Simulation summary

formula & theory & remark & reaction energy at infinite separation of the adsorbed species [eV] \\
\hline
surface reaction SiClF₂_ads → SiClF_ads + F_ads on CoSi₂(110), Co/Si termination & rev-vdW-DF2 & not checked against measurements & 0.35 \\